{"formula": "Mn in place of one W atom 2.2 Å below the W(110) surface", "xc": "rev-vdW-DF2", "Δz of Mn from the topmost clean-surface atoms (positive outward) [Å]": -2.22, "Mn displacement from the ideal lattice site [Å]": 0.05, "shortest d(Mn–W) [Å]": 2.69, "AIM atomic charge q_Mn [e]": 0.17, "change in the slab's magnetic moment [μB]": 2.1, "greatest distance moved by a host atom [Å]": 0.06}
{"formula": "Mn_Ir in the outermost atomic layer of Ir(111)", "xc": "rev-vdW-DF2", "Δz of Mn from the topmost clean-surface atoms (positive outward) [Å]": 0.07, "Mn displacement from the ideal lattice site [Å]": 0.07, "shortest d(Mn–Ir) [Å]": 2.73, "AIM atomic charge q_Mn [e]": 0.80, "change in the slab's magnetic moment [μB]": 2.7, "greatest distance moved by a host atom [Å]": 0.02}
{"formula": "Mn_Mo substitutional defect in the outermost plane of the stepped Mo(321) facet", "xc": "rev-vdW-DF2", "Δz of Mn from the topmost clean-surface atoms (positive outward) [Å]": -0.01, "Mn displacement from the ideal lattice site [Å]": 0.03, "shortest d(Mn–Mo) [Å]": 2.55, "AIM atomic charge q_Mn [e]": 0.00, "change in the slab's magnetic moment [μB]": 2.8, "greatest distance moved by a host atom [Å]": 0.05}